Computed values

amorphous SiO2 with 4.1 OH per nm², reaction MoF6 → MoF5* + F* at a full inhibitor layer of acetic acid (bound by AcOH + OH* → C2H3O2* + H2O; 3.4 per nm²), 1.45 nm² cell, gas at 10 Pa | transition-state theory on rev-vdW-DF2//r2SCAN+rVV10 (remark: not checked against measurements; an unconfirmed saddle; one patch of a glass that a learned potential made; the slab has a lower form; with estimated vibrations) | log10 of the rate constant of the reaction from the adsorbed state in s⁻¹ (400 °C) 2.3